Formula & Space group & Theory & Result \\
\hline
monoclinic SrCaLaBiO₆ & No. 7 & HSE06 & calculated least direct gap 4.33 eV; calculated band gap with spin-orbit coupling 4.10 eV; density 6.41 g/cm³; energy above competing phases -22 meV/atom \\
monoclinic MgZnSn₂As₂P₂ & No. 5 & the study of doping limits (r²SCAN, against HSE06's band edges) & p-type doping limit above the valence-band top 0.39 eV; n-type doping limit below the conduction-band bottom -0.14 eV \\